[r²SCAN+rVV10] As3Ba6P (P21/c, #14): elastic stiffness constant C44 = 10.9 GPa, elastic stiffness constant C55 = 0.9 GPa, elastic stiffness constant C66 = 12.5 GPa, elastic stiffness constant C15 = -0.5 GPa, elastic stiffness constant C25 = 0.9 GPa, elastic stiffness constant C35 = -0.8 GPa
[r2SCAN] HfIr6Si4 (P-6m2, #187): plasma frequency ω_p = 2.55 eV, rms band velocity at the Fermi level = 2.85 ×10⁵ m/s, ρ_0 × λ = 24.8 ×10⁻¹⁶ Ω m², lowest plasma frequency ω_p = 2.41 eV, largest principal plasma frequency = 2.81 eV, best-axis ρλ = 24.0 ×10⁻¹⁶ Ω m²